First-principles data

compound; symmetry; theory; remark; heat of formation [eV/atom]
rhombohedral HfTi4C2N3; R3m; vdW-DF2; doubtful: it includes the strain energy of another functional's geometry; -1.50